DFT results

RPBE ΔSCF on r2SCAN+rVV10 geometries run on clean Ta(110), surface Ta atom (bonded to 10 Ta, and to 2 Cl and W of the adsorbate; 0.1 Å above the adsorbate-free surface's top heavy atom) beside the adsorbed product of the step WCl4* → WCl3* + Cl* (earlier: WCl5 dissociates at its bond to Cl), coverage 0.81 per nm² (remark: its lab check passed, but had no case like this; the product may have lower forms) finished: Ta 4f7/2 binding energy (referenced to the Fermi level, calibrated to one measured line) = 22.34 eV, Ta 4f7/2 binding energy shift relative to the substrate peak = 0.77 eV
r2SCAN ΔSCF on r2SCAN+rVV10 geometries run on bare cubic TaN(100), distorted, surface Ta atom (bonded to 5 N, and to Mo of the adsorbate; 0.5 Å below the adsorbate-free surface's top heavy atom) beside the adsorbed product of the step MoO2Cl2 → MoO2Cl* + Cl*, coverage 0.65 per nm² (remark: its lab check passed, but had no case like this; the thin slab distorts; the surface is metastable, as it has a lower form; the program warned about the relaxation's electronic state; the slab is probably too thin, so it may be 0.4 eV off; its calibration, in a metal, may not carry over; the product may have lower forms) finished: Ta 4f7/2 binding energy (referenced to the Fermi level, calibrated to one measured line) = 23.50 eV
HSE06 ΔSCF on r2SCAN+rVV10 geometries run on OH-terminated α-cristobalite SiO2(101) bearing 4.9 single Si–OH groups per square nanometer, Ta atom (in C8H24N4O3Ta; bonded to 4 N and O, and to O of the surface) of the adsorbed product of the step O-Ta(NMe2)4* + O3 → O-Ta(NMe2)3(NMeCH2-OOOH)* (earlier: Ta(NMe2)5 binds at O-H and loses NMe2 as HNMe2), coverage 0.61 per nm² (remark: its lab check passed, but had no case like this; its calibration, in a metal, may not carry over; the product may have lower forms; less sure for a transition metal in a compound) finished: Ta 4f7/2 binding energy (referenced to the vacuum level of the adsorbate-free surface, calibrated to one measured line) = 30.60 eV
RPBE ΔSCF on r2SCAN+rVV10 geometries run on pristine NiAl(110), Ta atom (in a molecule with no bond to the surface; bonded to 5 N) of intact adsorbed Ta(NMe2)5, coverage 1.08 per nm² (remark: its lab check passed, but had no case like this; its calibration, in a metal, may not carry over; a charge-transfer final state, so the main line may lie higher; less sure for a transition metal in a compound) finished: Ta 4f7/2 binding energy (referenced to the Fermi level, calibrated to one measured line) = 24.01 eV
PBEsol ΔSCF on r2SCAN+rVV10 geometries run on pristine TiN(100), Ta atom (in Cl4Ta; bonded to 4 Cl, and to N of the surface) of the adsorbed product of the step TaCl5 → TaCl4* + Cl*, coverage 0.86 per nm² (remark: its lab check passed, but had no case like this; its calibration, in a metal, may not carry over; the product may have lower forms; less sure for a transition metal in a compound) finished: Ta 4f7/2 binding energy (referenced to the Fermi level, calibrated to one measured line) = 23.74 eV